With r2SCAN meta-GGA, we obtain for tetragonal Y3Au2Al (space group P4/mmm) a bulk elastic modulus of 82 GPa.
Calculations on the (11-20) surface of RuRhCoAl3 (space group P3m1) (6.2 Å film) with HSE06 hybrid DFT yield a density of electronic states g(E) within roughly 0.2 eV on either side of the Fermi level of 0.374 states/eV per atom.
With optB88-vdW, we obtain for the (10-11) facet of rhombohedral IrPt (space group R-3m) (4.7 Å film) (remark: doubtful: it includes the strain energy of another functional's geometry) a surface energy σ of 2.54 J/m².
With HSE12, we obtain for the (100) facet of monoclinic CsCaMnCl6 (space group C2) (10.4 Å film) a largest single-site spin moment (m_max) of 3.899 Bohr magnetons.
With r2SCAN meta-GGA, we obtain for the (10-11) surface of Ir2Cu3 (space group R-3m) (4.6 Å film) a calculated electronic band gap of 0.00 eV.
Calculations on KScO2 (space group P63/mmc) with SG4 yield a calculated electronic band gap of 3.72 eV.
Calculations on Ge-site Ga (Ga_Ge) (site 2 of 3) in orthorhombic Y2Pt3NiGe4 (space group C222) (1 in 12) with DFT (PBEsol) yield a density of electronic states g(E) within roughly 0.4 eV on either side of the Fermi level of 0.546 states/eV per atom.
With v2-sregTM, we obtain for the (001) facet of orthorhombic CrPdAs (space group Pnma) (15.1 Å film) a work function φ of 4.49 eV.
Calculations on orthorhombic Mn2VCr3W2O16 (space group Imm2) with r2SCAN meta-GGA (remark: not the ground state) yield an atomic volume of 10.3 Å³ per atom.
Calculations on cubic YTiF6 (space group Fm-3m) with HSE06 hybrid DFT yield a largest single-site spin moment (m_max) of 0.909 Bohr magnetons.
Calculations on Cd-site Zn (Zn_Cd) (site 2 of 3) in trigonal ordered Mg0.125Cd0.875O (space group P3m1) (1 in 21) with SevenNet-0 (machine-learned potential) yield an energy of substitution of -0.72 eV.
With HSE06 hybrid DFT, we obtain for the (010) facet of monoclinic Zr2Ti2C3 (space group C2/m) (4.8 Å film) a density of electronic states g(E) within roughly 0.2 eV on either side of the Fermi level of 0.384 states/eV per atom.